Calculated properties

PBEsol on r2SCAN+rVV10 geometries gives a shorted capacitor of polar (Pca21) Hf0.5Zr0.5O2 (001) between Mo(110) electrodes (8 cation planes thick, ordered alloy, at +2% biaxial strain, bcc Mo strained to fit the film, abrupt single-domain model, polarization counted from cubic fluorite) (remark: the same calculation in HSE06 missed its lab check) an electron SBH at the interface on the tail side of the polarization vector of 1.30 eV, a φBn at the interface where P points from the film into the electrode of 1.22 eV, a Schottky barrier for holes ΦBp (P away from the contact) of 2.71 eV and a hole barrier Φh at the interface with positive bound polarization charge of 2.80 eV.
PBEsol with a finer k-mesh on r2SCAN+rVV10 geometries gives a shorted MIM structure with TiC(001) plates and a (001)-oriented P4mm KNbO₃ insulator (16 cation planes thick, ending in NbO2 below and KO above, rock-salt TiC strained to fit the film, abrupt single-domain model, polarized toward the top interface) (remark: the same calculation in HSE06 missed its lab check; the electrode is strained by up to 8.1%; sensitive to the k-mesh; carriers spilled into the film in r2SCAN+rVV10, so barriers and fields reflect a pinned band edge, not the interface) an electron SBH at the interface on the tail side of the polarization vector of 0.06 eV, a φBn at the interface where P points from the film into the electrode of -0.40 eV, a Schottky barrier for holes ΦBp (P away from the contact) of 1.49 eV and a hole barrier Φh at the interface with positive bound polarization charge of 1.95 eV.
PBEsol with a finer k-mesh on r2SCAN+rVV10 geometries gives a shorted capacitor of polar (Pca21) ZrO2 (001) between W(110) electrodes (6 cation planes thick, bcc W strained to fit the film, abrupt single-domain model, polarization counted from cubic fluorite) (remark: the same calculation in HSE06 missed its lab check; the film is so thin that its interfaces distort its middle) an electron SBH at the interface on the tail side of the polarization vector of 1.32 eV, a φBn at the interface where P points from the film into the electrode of 1.47 eV, a Schottky barrier for holes ΦBp (P away from the contact) of 2.57 eV and a hole barrier Φh at the interface with positive bound polarization charge of 2.41 eV.
LDA on r2SCAN+rVV10 geometries predicts that the Ag(111)/wz-GaN(0001)/Ag(111) heterostructure under short-circuit conditions (8 cation layers thick, fcc Ag strained to match the film, abrupt interfaces, single domain) (remark: the same calculation in HSE06 missed its lab check; in GaN, electron barriers came out too high and hole barriers too low) has an electron SBH at the interface on the tail side of the polarization vector of 1.60 eV, a φBn at the interface where P points from the film into the electrode of 0.80 eV, a Schottky barrier for holes ΦBp (P away from the contact) of 0.40 eV and a hole barrier Φh at the interface with positive bound polarization charge of 1.20 eV.
RPBE on r2SCAN+rVV10 geometries predicts that a shorted capacitor of wurtzite Al0.67Sc0.33N (0001) between W(110) electrodes (6 cation planes thick, ordered alloy with zigzag chains of the rarer cation, bcc W strained to fit the film, abrupt single-domain model) (remark: the same calculation in HSE06 missed its lab check; the film is so thin that its interfaces distort its middle) has an electron SBH at the interface on the tail side of the polarization vector of 0.75 eV, a φBn at the interface where P points from the film into the electrode of 1.34 eV, a Schottky barrier for holes ΦBp (P away from the contact) of 2.21 eV and a hole barrier Φh at the interface with positive bound polarization charge of 1.63 eV.
HSE06 band edges on the r2SCAN+rVV10 line-up predicts that the short-circuited Al(110)/Pca2_1-Hf₀.₅Zr₀.₅O₂(001)/Al(110) heterostructure (tFE = 8 cation layers, ordered alloy, Al (FCC) strained to match the FE, single domain, abrupt metal/FE interfaces, P = 0 for cubic fluorite) (remark: this method missed its lab check; the electrode is strained by up to 6.9%; an electrode reconstructed) has an electron SBH at the interface on the tail side of the polarization vector of 1.43 eV, a φBn at the interface where P points from the film into the electrode of 1.73 eV, a Schottky barrier for holes ΦBp (P away from the contact) of 4.35 eV and a hole barrier Φh at the interface with positive bound polarization charge of 4.05 eV.
HSE06 band edges on the r2SCAN+rVV10 line-up predicts that a short-circuited metal-ferroelectric-metal capacitor of P4mm KNbO₃(001) with VO₂-terminated SrVO₃(001) as the metal (ferroelectric thickness 17 cation layers, KO terminal planes, cubic perovskite SrVO₃ contacts strained to match the film, ideally abrupt interfaces, one domain) (remark: this method missed its lab check; sensitive to the k-mesh; sensitive to spin; carriers spilled into the film in r2SCAN+rVV10, so barriers and fields reflect a pinned band edge, not the interface) has an electron SBH at the interface on the tail side of the polarization vector of 0.28 eV, a φBn at the interface where P points from the film into the electrode of 0.06 eV, a Schottky barrier for holes ΦBp (P away from the contact) of 2.63 eV and a hole barrier Φh at the interface with positive bound polarization charge of 2.85 eV.
TASK on r2SCAN+rVV10 geometries predicts that a short-circuited metal-ferroelectric-metal capacitor of P4mm BaTiO₃(001) with SrO-terminated SrRuO₃(001) as the metal (17 cation planes thick, ending in TiO2, cubic perovskite SrRuO3 strained to fit the film, abrupt single-domain model, with Al in place of all the outermost cations at its top interface, polarized toward the top interface) (remark: the same calculation in HSE06 missed its lab check; sensitive to spin) has an electron SBH at the interface on the tail side of the polarization vector of 1.57 eV, a φBn at the interface where P points from the film into the electrode of 1.66 eV, a Schottky barrier for holes ΦBp (P away from the contact) of 1.05 eV and a hole barrier Φh at the interface with positive bound polarization charge of 0.96 eV.
r2SCAN+rVV10 predicts that a shorted MIM structure with titanium-terminated TiN(111) plates and a (100)-oriented P42/nmc Hf₀.₅Zr₀.₅O₂ dielectric (8 cation planes thick, ordered alloy, clamped to the polar phase's lattice, pseudocubic indices, fourfold axis in the plane along the polar phase's long axis, rock-salt TiN strained to fit the film, abrupt single-domain model) (remark: the same calculation in HSE06 missed its lab check) has a conduction band offset from the electrode Fermi level, mean of both interfaces of 0.61 eV and a hole barrier height averaged over both interfaces of 4.24 eV.
RPBE on r2SCAN+rVV10 geometries gives a shorted capacitor of polar (Pca21) ZrO2 (001) between Cu(111) electrodes (8 cation planes thick, fcc Cu strained to fit the film, abrupt single-domain model, polarization counted from cubic fluorite) (remark: the same calculation in HSE06 missed its lab check) an electron SBH at the interface on the tail side of the polarization vector of 1.74 eV, a φBn at the interface where P points from the film into the electrode of 2.04 eV, a Schottky barrier for holes ΦBp (P away from the contact) of 2.20 eV and a hole barrier Φh at the interface with positive bound polarization charge of 1.91 eV.
RPBE on r2SCAN+rVV10 geometries predicts that a T-phase (P4mm) PbTiO₃ (001) layer between two grounded Ir (001) contacts (17 cation planes thick, ending in TiO2, fcc Ir strained to fit the film, abrupt single-domain model) (remark: the same calculation in HSE06 missed its lab check; carriers spilled into the film in r2SCAN+rVV10, so barriers and fields reflect a pinned band edge, not the interface) has an electron SBH at the interface on the tail side of the polarization vector of 0.39 eV, a φBn at the interface where P points from the film into the electrode of -0.37 eV, a Schottky barrier for holes ΦBp (P away from the contact) of 1.34 eV and a hole barrier Φh at the interface with positive bound polarization charge of 2.10 eV.
HSE06 band edges on the r2SCAN+rVV10 line-up gives t-BaTiO₃(001) (space group P4mm) between Co-terminated CoAl(001) electrodes in short circuit (single-domain BaO-terminated slab, 17 cation layers thick, CsCl-type CoAl constrained to the slab's in-plane lattice, abrupt contacts) (remark: this method missed its lab check; sensitive to spin; carriers spilled into the film in r2SCAN+rVV10, so barriers and fields reflect a pinned band edge, not the interface) an electron SBH at the interface on the tail side of the polarization vector of 0.94 eV, a φBn at the interface where P points from the film into the electrode of 0.18 eV, a Schottky barrier for holes ΦBp (P away from the contact) of 2.38 eV and a hole barrier Φh at the interface with positive bound polarization charge of 3.14 eV.